a Si dangling bond (backed by two O and one Si) with added F near the interface of SiO2 on Si0.75Ge0.25(110) strained to Si (1.4 Å into the amorphous SiO2 from interface 1) was studied in DFT-HSE06 (remark: one site in one model; the site was built around H, so may be tight; a lower structure may be missing; not checked against measurements), where its binding energy (positive if bound) relative to interstitial F 9.5 Å into the Si0.75Ge0.25 (Fermi level at the VBM of Si0.75Ge0.25) equals 3.26 eV, its binding energy (positive if bound) relative to interstitial F 9.5 Å into the Si0.75Ge0.25 (Fermi level at mid-gap of Si0.75Ge0.25) equals 4.05 eV and its binding energy (positive if bound) relative to interstitial F 9.5 Å into the Si0.75Ge0.25 (Fermi level at the CBM of Si0.75Ge0.25) equals 3.80 eV.